{"compound": "InGaZnO₄ in a low-density amorphous state at 5.24 g/cm³", "system": "Ga atom (neighbours O at 1.83, 1.83 and 1.88 Å; H at 1.59 Å; nearest metal Zn at 3.06 Å; 1.59 Å from the defect) at an O vacancy holding two H (charge 0; as two H on metals; the missing O was bonded to 2 Ga and 2 Zn; nearest metals Ga at 1.8 Å, Zn at 2.1 Å, Ga at 2.7 Å, Zn at 2.7 Å and Zn at 3.6 Å)", "method": "HSE06 on r2SCAN geometries", "remark": "such values missed their lab check; a learned potential made the glass; includes a lasting rearrangement of the glass", "quadrupole coupling C_Q of ⁷¹Ga [MHz]": 17.7, "field-gradient asymmetry η": 0.83}